Simulation summary

Ba₄BiP (space group P4/mmm) was studied in r2SCAN+rVV10, where its Vzz at the Ba nucleus equals 1.38 ×10²¹ V/m², its Ba quadrupolar asymmetry parameter ηQ equals 0.70, its Ba NQCC (absolute value) equals 7.89 MHz, its maximum barium nuclear quadrupole resonance (NQR) frequency equals 4.26 MHz, its Vzz at the Bi nucleus equals -1.96 ×10²¹ V/m² and its Bi quadrupolar asymmetry parameter ηQ equals 0.00. Within r2SCAN meta-GGA, V₃Ru₇ (space group Immm) is found to have an optical reflectivity R at 450 nm of 70 %, an optical reflectivity R at 550 nm of 69 %, an optical reflectivity R at 633 nm of 69 % and an optical reflectivity R at 650 nm of 69 %. Within r2SCAN meta-GGA, YMgPt₂Ge₂ (space group P3̄m1) is found to have a Vzz at the Y nucleus of -1.00 ×10²¹ V/m², an Y quadrupolar asymmetry parameter ηQ of 0.00, a Vzz at the Mg nucleus of 0.64 ×10²¹ V/m², a Mg quadrupolar asymmetry parameter ηQ of 0.00, a Mg NQCC (absolute value) of 3.08 MHz and a maximum magnesium nuclear quadrupole resonance (NQR) frequency of 0.925 MHz. Within r2SCAN meta-GGA, LaGa (space group Pm3̄m) is found to have a B0 of 57 GPa.